Computed values

Compound & Symmetry & Case & Method & Remark & Bulk modulus [GPa] & expt. \\
\hline
ScHfRuCo & P4mm & - & SevenNet-l3i5 (machine-learned potential) & - & 155 & - \\
Ti4MoCo3 & P4/mmm & - & PET-OMat-S (machine-learned potential) & - & 161 & - \\
monoclinic Rb2Al2AsP & P2/m & 1 + 1 superlattice & PET-OMat-S+D3(BJ) (machine-learned potential) & - & 32 & - \\
orthorhombic La-Y-Ir-Zn compound LaYIr2Zn & Pmmm & 1 + 1 superlattice & SevenNet-0 (machine-learned potential) & - & 106 & - \\
Mn5Fe & Cmmm & - & DFT (PBEsol) & doubtful & 200 & - \\
tetragonal GeS2 & I-42d & - & optB88-vdW & doubtful: it relaxed to a cell whose proportions differ from the given one's by over 8% & 24 & GeS2 (amorphous): bulk modulus 13.5 GPa \\
trigonal cesium potassium barium antimonide CsKBa2Sb2 & P-3m1 & 1 + 1 superlattice & PET-OMAD-S+D3(BJ) (machine-learned potential) & - & 27 & - \\
cubic Mo-Al-Pt compound Mo6AlPt & Pm-3 & 1 + 1 superlattice & EAM (force field) & - & 231 & - \\
monoclinic Cr2TiTe2Se2 & Cm & 1 + 1 superlattice & PET-OMat-S (machine-learned potential) & - & 48 & - \\
LaSmMn2Ga2 & P4mm & 1 + 1 superlattice & SevenNet-l3i5 (machine-learned potential) & - & 44 & - \\
Hf4Fe3Ir & P4/mmm & - & DFT (PBEsol) & - & 192 & - \\
Ca2Cu2AsSb & Pmma & - & PET-OMat-S (machine-learned potential) & - & 57 & - \\
hexagonal scandium thallium copper oxide ScTlCu2O4 & P-6m2 & 2 + 2 superlattice & MACE-MPA-0 (machine-learned potential) & - & 115 & - \\
LiHg2InS4 & I-4 & - & MACE-MPA-0 (machine-learned potential) & - & 40 & - \\
orthorhombic Ti-In compound Ti4In & Immm & - & PET-OMat-S (machine-learned potential) & - & 99 & - \\
tetragonal Ru-Cu-Al compound Ru2CuAl2 & I4mm & - & PET-OMat-S (machine-learned potential) & - & 176 & - \\